First-principles data

| formula | symmetry | method | rigidity modulus [GPa] | Young's modulus [GPa] |
|---|---|---|---|---|
| intermetallic WNiPt | Pmmn | r2SCAN | 129 | 338 |
| Na4MgAl2GeO8 | Pc | r2SCAN | 38 | 98 |
| TaW2As (tantalum tungsten arsenide) | P4/nmm | r2SCAN | 124 | 291 |
| intermetallic YTh5 | P-3m1 | r2SCAN | 37 | 89 |